Computed values

| Crystal | Space group | System | Method | Remark | Result |
|---|---|---|---|---|---|
| monoclinic NbV3N5 | Cm | - | TASK | - | near-Fermi-level density of states (DOS, window half-width ≈ 0.4 eV) 0.389 states/eV per atom |
| VNi14Ga | P4/mmm | neutral Ni vacancy (site 3 of 5), 32-atom cell | r2SCAN+rVV10 | doubtful | near-Fermi-level density of states (DOS, window half-width ≈ 0.4 eV) 1.003 states/eV per atom; spin polarization P close to the Fermi level -61.75 %; net magnetic moment of the simulation cell (spin only) 12.72 μB; maximum local spin moment 0.977 μB |